Calculated properties

We ran r2SCAN+rVV10 on BaO5Os (R32, #155) (no spin) and found that its atomic volume is 14.5 Å³ per atom.